Ta3Nb5As3P5 [P1], S substituting for P (next to 6 Nb), 1 in 10 by HSE => near-Fermi-level density of states (DOS, window half-width ≈ 0.4 eV) 0.232 states/eV per atom
W$_{3}$NbS$_{6}$Se$_{2}$ [P$\bar{6}$m2], W$_\text{i}^{0}$ defect, calculated in a cell of 36 atoms by rVV10 => near-Fermi-level density of states (DOS, window half-width ≈ 0.4 eV) 0.241 states/eV per atom
ordered Ta$_{0.75}$Nb$_{0.25}$Ru [P4/mmm], Pt$_\text{Ru}$ defect (site 4 of 4), 12.5% Pt doping by HSE => near-Fermi-level density of states (DOS, window half-width ≈ 0.4 eV) 0.587 states/eV per atom
Sc$_{5}$Si$_{2}$Te [Fmmm], P$_\text{Te}$ defect, 1-in-4 replacement by HSE => near-Fermi-level density of states (DOS, window half-width ≈ 0.4 eV) 0.855 states/eV per atom
ScFe2Pt9 [P4/mmm], Co substituting for Pt (site 4 of 4), 11.1% Co by LDA (remark: not the ground state) => near-Fermi-level density of states (DOS, window half-width ≈ 0.4 eV) 0.915 states/eV per atom, spin polarization ratio near the Fermi energy -25.14 %, net μ$_{spin}$ per cell 9.312 Bohr magnetons, largest atomic spin magnetic moment 3.018 Bohr magnetons
GaCo$_{3}$Mg$_{2}$ [P6$_{3}$/mmc] by GGA-PBEsol => near-Fermi-level density of states (DOS, window half-width ≈ 0.4 eV) 0.900 states/eV per atom, spin polarization ratio near the Fermi energy -52.00 %, arithmetic mean of the Voigt and Reuss shear moduli 62.46 GPa, isotropic Young's modulus in the Voigt–Reuss–Hill (VRH) scheme 160.9 GPa, C$_{11}$ 224.8 GPa, C$_{12}$ 96.25 GPa
PbCuNb$_{6}$ [Pm$\bar{3}$] by r²SCAN => near-Fermi-level density of states (DOS, window half-width ≈ 0.4 eV) 1.202 states/eV per atom, alloy formation enthalpy from the Pm$\bar{3}$n parent compounds Nb$_{3}$Cu and Nb$_{3}$Pb 64.07 meV/atom
Sr2MgAg4Ga3 [P-4m2] by TM => near-Fermi-level density of states (DOS, window half-width ≈ 0.4 eV) 0.517 states/eV per atom
InNb$_{6}$Ta [Pm$\bar{3}$], Ge$_\text{In}$ defect, 1-in-4 replacement by GGA-PBEsol => near-Fermi-level density of states (DOS, window half-width ≈ 0.4 eV) 0.903 states/eV per atom
Zn$_{4}$Cu$_{3}$PdLa$_{2}$ [P$\bar{4}$m2] by r²SCAN => near-Fermi-level density of states (DOS, window half-width ≈ 0.4 eV) 0.639 states/eV per atom
Mo$_{3}$TiS$_{8}$ [Pmm2] by HSE06+D3(BJ) => near-Fermi-level density of states (DOS, window half-width ≈ 0.4 eV) 0.177 states/eV per atom
YSc2N [R-3m], neutral Sc vacancy, 36-atom cell by HSE => near-Fermi-level density of states (DOS, window half-width ≈ 0.4 eV) 0.772 states/eV per atom